Computed values

formula, symmetry, system, theory, net moment [μB/atom]
PuSi(001) surface, "Pnma, orthorhombic", 11.2-Å-thick slab, r²SCAN, 2.95
SnAu2Er, "I4/mmm, tetragonal", -, HSE12s, 0.76